{"formula": "ScKTe₂", "sg": "P6₃/mmc, hexagonal", "xc": "r2SCAN", "mean electron mass [electron masses]": 0.68}
{"formula": "ordered Ba₀.₅Ca₀.₅GeO₃", "sg": "Fm3̄m, cubic", "xc": "HSE06", "mean electron mass [electron masses]": 0.19}
{"formula": "NaLaOTe", "sg": "P4/nmm, tetragonal", "xc": "r2SCAN", "mean electron mass [electron masses]": 1.74}
{"formula": "ordered BeMgSe₀.₅Te₁.₅", "sg": "R3m, rhombohedral", "xc": "MS1", "mean electron mass [electron masses]": 0.39}
{"formula": "ordered Ga₀.₇₅Al₀.₂₅P₀.₇₅Sb₀.₂₅", "sg": "R3m, rhombohedral", "xc": "HISS", "remark": "doubtful", "mean electron mass [electron masses]": 0.38}
{"formula": "PbGa₂HgBr₄", "sg": "C2/m, monoclinic", "xc": "HSE06", "mean electron mass [electron masses]": 0.36}
{"formula": "Ag3NbS2Te2", "sg": "Cmm2", "xc": "r2SCAN", "mean electron mass [electron masses]": 1.06}
{"formula": "Cd₄BeTe₅", "sg": "I4̄, tetragonal", "xc": "mBEEF", "mean electron mass [electron masses]": 0.12}
{"formula": "ordered Ga₀.₂Al₀.₈As", "sg": "Cm, monoclinic", "xc": "AM05", "remark": "doubtful", "mean electron mass [electron masses]": 0.33}
{"formula": "cubic perovskite BaSiO₃", "sg": "Pm3̄m, cubic", "xc": "r2SCAN", "mean electron mass [electron masses]": 0.25}
{"formula": "ScFrSe₂", "sg": "R3̄m, rhombohedral", "xc": "PBEsol", "mean electron mass [electron masses]": 0.48}
{"formula": "Ca2Al3InO8", "sg": "Pm", "xc": "r2SCAN", "mean electron mass [electron masses]": 0.45}